{"compound": "Na₃La₉O₃(BO₃)₈", "space_group": "P6̄2m", "method": "r2SCAN+U, at the ground state's structure", "estimated depth of Ce³⁺'s 5d level below the conduction band [eV]": 0.34}
{"compound": "Y₃O₄Br", "space_group": "Cmcm", "method": "PBEsol, at the ground state's structure", "estimated depth of Ce³⁺'s 5d level below the conduction band [eV]": 0.18}
{"compound": "NaLuCl₄", "space_group": "Pbcn", "method": "PBEsol, at the ground state's structure", "estimated depth of Ce³⁺'s 5d level below the conduction band [eV]": 1.52}
{"compound": "Ba₃Sc(CO₃)F₇", "space_group": "Cmcm", "method": "r2SCAN+U, at the ground state's structure", "estimated depth of Ce³⁺'s 5d level below the conduction band [eV]": 1.13}